Calculated properties

## MnHf29N40 (C2/m, monoclinic)
r2SCAN meta-GGA results
bulk modulus: 204 GPa

## Sr5Si2N6 (C2/m, monoclinic)
r2SCAN meta-GGA results
density: 4.40 g/cm³
energy above competing phases: 49 meV/atom
cohesive energy: 4.76 eV/atom

## Ta2HgC (P-3m1, trigonal)
GGA-PBEsol results
volume: 15 Å³/atom

## Tl3NdSe3 (P21/m), (20-1) surface
r²SCAN+rVV10 results
surface energy: 0.2 J/m2

## PaFeRu2 (I4/mmm, tetragonal)
r2SCAN meta-GGA results
formation energy: -0.2 eV/atom

## Zr5TlB8Bi (P-6m2, hexagonal)
r²SCAN+rVV10 results
density: 7.92 g/cm³
energy above competing phases: 46 meV/atom
cohesive energy: 6.57 eV/atom
states at Fermi level: 0.19 per eV per atom

## NiPdP4 (P2/c, monoclinic), (100) facet
the study of adsorption in HSE06+D4 (starting from r²SCAN+rVV10's structures) results
adsorption energy of CO by HSE06+D4: -0.76 eV

## Ba2Ti3O8 (Pmmn, orthorhombic)
an optimally tuned hybrid (PBE-based, with a spin-orbit correction) results
calculated excess of the least direct gap over the band gap, by the optimally tuned hybrid: 0.12 eV